4H-carborundum [P6$_{3}$mc], vacancy–Si complex ($\mathrm{V_{C}}$–$\mathrm{Si_{C}}$), in its lowest form at each charge
functional: DFT-r2SCAN
remark: its two charges lie on unlike sites or axes; not checked against measurements
(+/0) donor level above the valence band: 1.08 eV
rate of change with pressure of E$_{T}$ − E$_{V}$ for the (+1/0) level: -4 meV/GPa
d[E$_{C}$ − ε(+1/0)]/dP: 6 meV/GPa

zinc-blende Si$_{0.5}$Ge$_{0.5}$, H–Ga complex ($\mathrm{H_{i}}$–$\mathrm{Ga_{Si}}$), an ordered alloy, net spin 1 μB at charge -1 and 0 μB at charge -2, in a metastable form at charge -1
functional: DFT-r2SCAN
remark: one charge is never the lowest (negative U); the pair isn't bound at some charges; depends on the cell's size; such values missed their lab check
emission bandwidth at 0 K for electron capture by a center of charge -1: 0.10 eV
luminescence band width at 0 K for capture of a hole by the defect with charge -2: 0.05 eV

C/Pt(111) at 0.25 ML coverage
functional: RPBE
remark: the added element's arrangement is assumed
WF: 5.55 eV

As DB with three Ga back bonds near the HfO$_{2}$/(110) GaAs interface, 1.2 Å into the GaAs from interface 2, the lower (110) face of GaAs against HfO2, total charge 0, reaction: As• + NH3 → As-NH2 + H
functional: DFT-r2SCAN
remark: one path at one site in one model; the released atom ends up bonded, not free; not checked against measurements
energy change from the isolated neutral dangling bond and gaseous NH$_{3}$ to the initial state: -0.42 eV
energy of the final state with respect to the neutral dangling bond plus free NH$_{3}$: 1.50 eV

c-diindium trioxide, vanadium substitutional on In, charge 0, spin 1, on the In site with 6 O at a mean 2.19 Å, about C2 symmetry
functional: DFT-HSE06
net unpaired spin on all indium atoms combined: 0.03 electrons
net unpaired spin on all oxygen atoms combined: 0.08 electrons
net unpaired spin on all vanadium atoms combined: 1.89 electrons

Al(acac)(CH$_{3}$)$_{2}$* → Al(CH$_{3}$)$_{2}$* + acac* on Ni(111), acac: acetylacetonate
functional: r2SCAN+rVV10//rev-vdW-DF2
remark: this method puts whole depositions too far uphill; a pose with a barely broken bond is lower
reaction energy with each species adsorbed separately: 0.79 eV

hafnium(IV) oxide (HfO$_{2}$) [Pca2$_{1}$], Ta substitutional on Hf ($\mathrm{Ta_{Hf}}$), charge -2, spin 1/2, about C1 symmetry, nucleus: O with 1 Ta at 2.06 Å and 2 Hf at 2.12 to 2.13 Å, 2.06 Å from the atom with the most spin
functional: DD-PBE0 on HSE06 geometries
remark: this charge is never the stable one; the electron may be partly the host's own
a$_{iso}$(¹⁷O): -0.21 MHz
electron–nuclear dipolar coupling constant T for ¹⁷O (A∥ = A$_{iso}$ + 2T): -4.19 MHz
e²qQ/h for ¹⁷O: 2.31 MHz
Voronoi atomic spin population ρ: 0.042 electrons

S on N's site with added H near the interface of Si3N4 on the polar faces of GaN, 3.9 Å into the GaN from interface 1, the Ga face, (0001), of GaN against Si3N4
functional: DFT-r2SCAN
remark: one site in one model; a metastable level in HSE06; the same calculation in HSE06 missed its lab check
E$_{t}$ − E$_{v}$ (+1/0), GaN: 1.53 eV

the aqueous reaction HF + Si(OH)3(SiH2PH2) → SiF(OH)3 + SiH3(PH2), undissociated molecules at 1 mol/L in pure water, no explicit solvent
functional: r2SCAN-D4/SMD//B3LYP-D4
remark: checked against only a few measurements; the continuum hydrates HF too weakly
Δ$_{r}$G(25 °C): -157.1 kJ mol⁻¹

amorphous SiO$_{2}$ surface with 4.1 OH groups per nm², band of the antisymmetric Si-O stretch of O bonded to Mo and Si (one mode per cell) at the reacting site after the step O-H* + (O)2MoCl3* → (O)3MoCl2* + HCl (earlier: MoCl5 binds at O-H and loses Cl as HCl, then the grafted group loses Cl as HCl to another O-H), 1.5 nm² cell
functional: r2SCAN+rVV10
remark: one small patch, and a learned potential made the glass; the product may have lower forms
avg. bond length (stretching bonds): 1.671 angstrom
k$_{∥}$ (Cartesian, interatomic, along the bond): 18.5 eV/Å²
fraction of the band's vibrational character from the assigned motion: 79 %

amorphous In-Ga-Zn oxide (In:Ga:Zn = 1:4:1), O atom (bonded to 1 In and 2 Ga at 1.85 to 2.09 Å), defect-free, quenched sample 3
functional: DFT-r2SCAN
remark: such values missed their lab check; a learned potential made the glass
¹⁷O quadrupole coupling constant (C_Q): 5.58 MHz
quadrupolar asymmetry: 0.53

amorphous ternary oxide containing indium and gallium in a mole ratio of 2 to 1, In atom (bonded to 5 O at 2.08 to 2.22 Å), defect-free, quenched sample 7
functional: HSE06 on r2SCAN geometries
remark: such values missed their lab check, which had only other elements; a learned potential made the glass
¹¹⁵In quadrupolar coupling constant C_Q: 84 MHz

monoclinic zirconium(IV) oxide [P2$_{1}$/c], Sr–Si complex ($\mathrm{Sr_{Zr}}$–$\mathrm{Si_{Zr}}$), charge -2
functional: DFT-r2SCAN
remark: such values missed their lab check, which had only other elements
ΔE$_{B}$(Zr 3d) w.r.t. perfect bulk (initial-state approx., 1 atom, 2.5 Å from defect center): -0.26 eV
ΔE$_{B}$(Zr 3d) w.r.t. perfect bulk (initial-state approx., 1 atom, 3.6 Å from defect center): -0.64 eV
ΔE$_{B}$(Zr 3d) w.r.t. perfect bulk (initial-state approx., 1 atom, 4.6 Å from defect center): -0.64 eV
ΔE$_{B}$(Zr 3d) w.r.t. perfect bulk (initial-state approx., 1 atom, 4.7 Å from defect center): -0.16 eV

wurtzite BeO [P63mc], Li on Be's site next to a vacancy of O, charge -1
functional: DFT-r2SCAN
remark: leaves out electrons in basins with no nucleus
3-atom average of the Be net atomic charge (Bader) at 2.0 Å from the defect center: 1.39 e
q$_{Bader}$(O) for one atom 2.2 Å from the defect center: -1.70 e
2-atom average of the O net atomic charge (Bader) at 2.3 Å from the defect center: -1.69 e
q$_{Bader}$(O) for one atom 2.5 Å from the defect center: -1.74 e
q$_{Bader}$(Be) for one atom 2.6 Å from the defect center: 1.72 e
4-atom average of the O net atomic charge (Bader) at 2.8 Å from the defect center: -1.74 e

homogeneous gas reaction Al(C$_{2}$H$_{5}$)$_{3}$ + Br → Al(C$_{2}$H$_{4}$)(C$_{2}$H$_{5}$)$_{2}$ + HBr (abstraction by Br)
functional: PW6B95-D3(BJ)//ωB97X-D3(BJ)
ΔH$_{rxn}$ at 298 K: -13.5 kJ mol⁻¹

the reaction Zr(MeCp)(CH3)* → Zr(MeCp)* + CH3* on Al-terminated D023-ZrAl3(110)
functional: optB88-vdW//rev-vdW-DF2
remark: this method puts whole depositions too far uphill
reaction energy with each species adsorbed separately: -0.14 eV